Calculated properties

HSE06 on r2SCAN geometries predicts that a Ga atom (bonded to 4 O; 3.39 Å from the defect) at an O vacancy holding one H (charge -1; as H on metal; the missing O was bonded to 1 Ga and 2 Zn; nearest metals Ga at 1.7 Å, Zn at 1.9 Å, Zn at 2.1 Å, Ga at 3.2 Å and Ga at 3.6 Å) in amorphous InGaZnO4 (remark: such values missed their lab check; a learned potential made the glass; it may ionize in a larger cell; metals trap two of the electrons, and in HSE06 such forms are almost never as stable as charge +1) has a C_Q (e²qQ/h) of ⁷¹Ga of 22.8 MHz.